Calculated properties

compound & symmetry & case & functional & result \\
\hline
barium bismuth tantalum oxide (Ba$_2$BiTaO$_6$) & #25 & in the Pb$_2$BiTaO$_6$ lattice & r2SCAN+rVV10 & average nearest-neighbor distance ⟨d$_{NN}$⟩ 2.112 angstrom; ⟨d⟩ from the Ba site to its 6 NNs 2.746 angstrom \\
Hf$_2$Ti$_3$CN$_4$ & #160 & -3% biaxial strain in (0001), no Poisson relaxation & PBE & average nearest-neighbor distance ⟨d$_{NN}$⟩ 2.139 angstrom; minimum first-shell coordination distance d$_{min}$ of N 2.107 angstrom; maximum distance from N to its first-shell neighbors 2.237 angstrom \\
yttrium indium gallium nitride (Y$_2$InGa$_3$N$_6$) & #157 & -3% biaxial strain in (0001), no Poisson relaxation & PBEsol & average nearest-neighbor distance ⟨d$_{NN}$⟩ 1.974 angstrom; minimum first-shell coordination distance d$_{min}$ of Ga 1.892 angstrom; maximum distance from Ga to its first-shell neighbors 2.010 angstrom \\
CsCl-type cesium hydride & #221 & +0.75% shear deformation between [110] and [001] & PBE & average nearest-neighbor distance ⟨d$_{NN}$⟩ 3.330 angstrom; minimum first-shell coordination distance d$_{min}$ of Cs 3.330 angstrom; maximum distance from Cs to its first-shell neighbors 3.353 angstrom \\
tin cadmium oxide (SnCdO$_2$) & #99 & in the SnGeO$_2$ lattice & r2SCAN+rVV10 & average nearest-neighbor distance ⟨d$_{NN}$⟩ 2.124 angstrom; ⟨d⟩ from the Cd site to its 4 NNs 2.217 angstrom \\
ordered CdSe$_{0.5}$Te$_{0.5}$ & #160 & +2.4% biaxial strain in (0001), no Poisson relaxation & PBE & average nearest-neighbor distance ⟨d$_{NN}$⟩ 2.767 angstrom; minimum first-shell coordination distance d$_{min}$ of Cd 2.705 angstrom; maximum distance from Cd to its first-shell neighbors 2.891 angstrom \\
oP10-iron tetraboride & - & +3% biaxial strain in (010), no Poisson relaxation & PBEsol & average nearest-neighbor distance ⟨d$_{NN}$⟩ 1.772 angstrom; minimum first-shell coordination distance d$_{min}$ of B 1.711 angstrom; maximum distance from B to its first-shell neighbors 2.156 angstrom \\
tungsten titanium oxide (WTiO$_4$) & #187 & in the WMoO$_4$ lattice & PBE+D3(BJ) & average nearest-neighbor distance ⟨d$_{NN}$⟩ 2.017 angstrom; ⟨d⟩ from the Ti site to its 6 NNs 1.987 angstrom \\
Nb$_3$S$_4$Se$_2$ & - & nanosheet & PBEsol & average nearest-neighbor distance ⟨d$_{NN}$⟩ 2.479 angstrom; geometric thickness (center to center of the outermost atoms) 3.309 angstrom; unit-cell parameter a 3.343 angstrom; b 17.36 angstrom; ⟨d⟩ from the Nb site to its 6 NNs 2.503 angstrom \\
Ag$_2$In$_2$SeTe$_3$ & #5 & +2.4% biaxial strain in (001), no Poisson relaxation & PBEsol & average nearest-neighbor distance ⟨d$_{NN}$⟩ 2.713 angstrom; minimum first-shell coordination distance d$_{min}$ of Te 2.776 angstrom; maximum distance from Te to its first-shell neighbors 2.840 angstrom \\
molybdenum rhenium sulfide (MoReS$_4$) & - & nanosheet & PBE & average nearest-neighbor distance ⟨d$_{NN}$⟩ 2.397 angstrom; geometric thickness (center to center of the outermost atoms) 3.267 angstrom; unit-cell parameter a 3.142 angstrom; b 5.563 angstrom; ⟨d⟩ from the S site to its 3 NNs 2.415 angstrom \\
tetragonal barium peroxide & - & +5.4% shear deformation between [001] and [100] & PBE & average nearest-neighbor distance ⟨d$_{NN}$⟩ 1.904 angstrom; minimum first-shell coordination distance d$_{min}$ of O 1.499 angstrom; maximum distance from O to its first-shell neighbors 1.499 angstrom \\
Mg2Cd4ZnS7 & R-3m & +2% biaxial strain in the (0001) plane, other dimensions held & PBE & average nearest-neighbor distance ⟨d$_{NN}$⟩ 2.702 angstrom; minimum first-shell coordination distance d$_{min}$ of Cd 2.754 angstrom; maximum distance from Cd to its first-shell neighbors 2.773 angstrom \\
intermetallic WNbMo$_2$ & #10 & in the TaNbMo$_2$ lattice & PBEsol & average nearest-neighbor distance ⟨d$_{NN}$⟩ 2.739 angstrom; ⟨d⟩ from the W site to its 8 NNs 2.764 angstrom \\
sodium gallium iodide (NaGaI$_4$) & - & nanosheet & PBEsol & average nearest-neighbor distance ⟨d$_{NN}$⟩ 2.823 angstrom; geometric thickness (center to center of the outermost atoms) 3.282 angstrom; unit-cell parameter a 4.131 angstrom; b 7.659 angstrom; ⟨d⟩ from the Ga site to its 6 NNs 2.813 angstrom \\
Ta$_5$B$_2$Si & #140 & in the V$_5$B$_2$Si lattice & r2SCAN & average nearest-neighbor distance ⟨d$_{NN}$⟩ 2.186 angstrom; average distance from the Ta site to the atoms in its nearest-neighbour shell 2.415 angstrom \\
PbCuH4 & P4/mmm & on the lattice of PbCdH4 & PBE & average nearest-neighbor distance ⟨d$_{NN}$⟩ 1.402 angstrom; ⟨d⟩ from the Cu site to its 8 NNs 1.931 angstrom \\
WMo2N3 & C2/m & +3.6% shear strain between [100] and [010] & r2SCAN & average nearest-neighbor distance ⟨d$_{NN}$⟩ 2.144 angstrom; minimum first-shell coordination distance d$_{min}$ of W 2.132 angstrom; maximum distance from W to its first-shell neighbors 2.201 angstrom \\
SnGe2N4 & Pm & -2.25% uniaxial strain along [100], other dimensions held & PBE & average nearest-neighbor distance ⟨d$_{NN}$⟩ 1.887 angstrom; minimum first-shell coordination distance d$_{min}$ of Sn 1.989 angstrom; maximum distance from Sn to its first-shell neighbors 2.047 angstrom \\
magnesium zinc cadmium oxide (MgZn$_4$CdO$_6$) & #156 & +1.6% biaxial strain in (0001), no Poisson relaxation & PBE & average nearest-neighbor distance ⟨d$_{NN}$⟩ 2.026 angstrom; minimum first-shell coordination distance d$_{min}$ of Zn 1.997 angstrom; maximum distance from Zn to its first-shell neighbors 2.049 angstrom \\
barium lead titanium oxide (BaPbTi$_2$O$_6$) & #25 & +4.5% shear deformation between [001] and [010] & PBEsol & average nearest-neighbor distance ⟨d$_{NN}$⟩ 2.029 angstrom; minimum first-shell coordination distance d$_{min}$ of Pb 2.515 angstrom; maximum distance from Pb to its first-shell neighbors 2.877 angstrom \\
intermetallic Fe$_2$PtMn$_9$ & #123 & ε = +3% along [100], all other strain components zero & LDA & average nearest-neighbor distance ⟨d$_{NN}$⟩ 2.412 angstrom; minimum first-shell coordination distance d$_{min}$ of Fe 2.375 angstrom; maximum distance from Fe to its first-shell neighbors 2.497 angstrom \\
EuTiO3 & Pm-3m & on the lattice of LaTiO3 & PBEsol & average nearest-neighbor distance ⟨d$_{NN}$⟩ 2.115 angstrom; ⟨d⟩ from the Eu site to its 12 NNs 2.763 angstrom \\
HfZr$_3$C$_2$N$_2$ & #8 & +1.5% biaxial strain in (100), no Poisson relaxation & PBE & average nearest-neighbor distance ⟨d$_{NN}$⟩ 2.328 angstrom; minimum first-shell coordination distance d$_{min}$ of Zr 2.331 angstrom; maximum distance from Zr to its first-shell neighbors 2.381 angstrom \\
HfSiC$_2$ & #156 & +3% biaxial strain in (0001), no Poisson relaxation & PBE & average nearest-neighbor distance ⟨d$_{NN}$⟩ 2.024 angstrom; minimum first-shell coordination distance d$_{min}$ of Si 1.905 angstrom; maximum distance from Si to its first-shell neighbors 2.066 angstrom \\
indium aluminum phosphide (In$_5$AlP$_6$) & #115 & ε = +2.4% along [001], all other strain components zero & PBE & average nearest-neighbor distance ⟨d$_{NN}$⟩ 2.554 angstrom; minimum first-shell coordination distance d$_{min}$ of In 2.589 angstrom; maximum distance from In to its first-shell neighbors 2.599 angstrom \\
LiPt2Sn & P63/mmc & +1.5% biaxial strain in the (0001) plane, other dimensions held & r2SCAN & average nearest-neighbor distance ⟨d$_{NN}$⟩ 2.702 angstrom; minimum first-shell coordination distance d$_{min}$ of Li 2.707 angstrom; maximum distance from Li to its first-shell neighbors 3.320 angstrom \\
intermetallic RuNiCo$_3$ & #107 & in the RuNiAl$_3$ lattice & PBE & average nearest-neighbor distance ⟨d$_{NN}$⟩ 2.566 angstrom; average distance from the Co site to the atoms in its nearest-neighbour shell 2.731 angstrom \\
calcium lead tin antimonide (Ca$_2$Pb$_3$SnSb$_2$) & #115 & +0.75% shear deformation between [110] and [001] & PBE & average nearest-neighbor distance ⟨d$_{NN}$⟩ 3.413 angstrom; minimum first-shell coordination distance d$_{min}$ of Sn 3.398 angstrom; maximum distance from Sn to its first-shell neighbors 3.503 angstrom \\
pyrite-type MgTe2 & Pa-3 & +1.5% biaxial strain in the (111) plane, other dimensions held & PBE & average nearest-neighbor distance ⟨d$_{NN}$⟩ 2.866 angstrom; minimum first-shell coordination distance d$_{min}$ of Te 2.794 angstrom; maximum distance from Te to its first-shell neighbors 3.016 angstrom \\
Pt4Mn3Al & Im-3m & on the lattice of Ni4Mn3Al & PBEsol & average nearest-neighbor distance ⟨d$_{NN}$⟩ 2.482 angstrom; ⟨d⟩ from the Pt site to its 8 NNs 2.482 angstrom \\
PbTiSe3 & R3m & on the lattice of PbTiS3 & rev-vdW-DF2 & average nearest-neighbor distance ⟨d$_{NN}$⟩ 2.626 angstrom; ⟨d⟩ from the Se site to its 3 NNs 2.617 angstrom \\